Zn2Sn2P2BiSb (P1)
functional: DFT-HSE06
electron band mass: 0.05 m_0

CuAlSSe (Ama2)
functional: PET-MAD-S 1.6 (machine-learned potential)
shear modulus (VRH average): 28.76 GPa
Young's modulus E in the Hill approximation: 76.06 GPa
maximum zone-centre phonon frequency ω_max of the modelled cell: 450.8 1/cm
ν (Hill average): 0.322
polycrystalline longitudinal sound velocity: 5.111 km s⁻¹
transverse acoustic velocity v_T in polycrystalline form: 2.619 km s⁻¹

CaMgGa2Al, (100) film, about 11 Å thick
functional: DFT-HSE06
work function φ: 3.94 eV

Ba3Pd4Au4 (I-42m)
functional: optB88-vdW
average DOS within approximately ±0.4 eV of the Fermi level: 0.300 states/eV per atom

YbRu2Si2 (I4/mmm), neutral vacant Yb site, calculated in a cell of 25 atoms
functional: HISS
average DOS within approximately ±0.4 eV of the Fermi level: 0.348 states/eV per atom

Rb2LiCdF6 (Fm-3m), neutral interstitial F, 40-atom host supercell, chemical potentials taken from the elemental phases
functional: DFT-r2SCAN
formation energy: 0.65 eV

lanthanum scandate (LaScO3) (P2_1/m), (001) slab, film thickness 19.2 Å
functional: r²SCAN+rVV10
VBM depth below vacuum: 5.53 eV

AgBSe2, 2D slab
functional: HISS
EA: 3.64 eV